Calculated properties

KLiTe2 (P63/mmc), at 1.5 GPa
functional: PBE+D4
lowest zone-center optical phonon frequency (negative if imaginary): -44.40 1/cm

wurtzite InAs
functional: DFT-PBEsol
lowest zone-center optical phonon frequency (negative if imaginary): 37.11 1/cm

CsCl-type LiHg (No. 221), +1.5% uniaxial strain along [110], other dimensions held
functional: PET-OMat-S (machine-learned potential)
lowest zone-center optical phonon frequency (negative if imaginary): 228.8 1/cm

TiRuIrAl (No. 99)
functional: DFT-PBEsol
lowest zone-center optical phonon frequency (negative if imaginary): 144.4 1/cm

t-ZrO$_{2}$, +1% biaxial strain in the (001) plane
functional: DFT-PBE
lowest zone-center optical phonon frequency (negative if imaginary): 40.81 1/cm
orientationally averaged electronic relative permittivity ε$_{r}$,∞: 5.507
n$_{∞}$ (orientational average): 2.347
birefringence (n$_{e}$ − n$_{o}$): -0.184
lab value: ZrO2 (tetragonal, P42/nmc): refractive index = 2.05 (film, visible region, approximate); unstrained ZrO2 (baddeleyite, P21/c): size of the birefringence = 0.07 (single crystal, at 589 nm); unstrained ZrO2 (tetragonal, P42/nmc): electronic permittivity = 4.9 (orientation average)

InGaAsSb (P3m1), +4.5% shear strain between [0001] and [1-100]
functional: DFT-PBEsol
lowest zone-center optical phonon frequency (negative if imaginary): 37.49 1/cm

Cs2HgGeBr6 (P4/mmm)
functional: PET-MAD-S 1.6 (machine-learned potential)
lowest zone-center optical phonon frequency (negative if imaginary): -102.2 1/cm

PdAu (No. 166), -0.5% biaxial strain in the (0001) plane
functional: DFT-PBEsol
lowest zone-center optical phonon frequency (negative if imaginary): 83.56 1/cm

LiAg$_{7}$ (No. 225)
functional: PET-OMAD-S (machine-learned potential)
lowest zone-center optical phonon frequency (negative if imaginary): 71.08 1/cm

InCuO (No. 12)
functional: SevenNet-0 (machine-learned potential)
lowest zone-center optical phonon frequency (negative if imaginary): -29.29 1/cm

In$_{3}$GaAlAs$_{5}$ (No. 160)
functional: MACE-MPA-0+D3(BJ) (machine-learned potential)
lowest zone-center optical phonon frequency (negative if imaginary): 31.13 1/cm

cubic K$_{2}$SiF$_{6}$, -0.8% uniaxial strain along [001]
functional: DFT-PBE
lowest zone-center optical phonon frequency (negative if imaginary): 35.54 1/cm
orientationally averaged electronic relative permittivity ε$_{r}$,∞: 1.858
n$_{∞}$ (orientational average): 1.363
birefringence (n$_{e}$ − n$_{o}$): -0.001
lab value: unstrained K2SiF6 (hieratite, cubic, Fm-3m): refractive index = 1.339 (at 589 nm)